Computed values

a-Si3N4 with 4.3 NH2/nm² and 4.3 NH/nm², dichlorodimethylsilane adsorbed, 1.16 nm² cell; ωB97M-V//r2SCAN+rVV10 (remark: not checked against measurements; one patch of a glass that a learned potential made; the slab has a lower form); molecular adsorption energy (negative if bound) -0.69 eV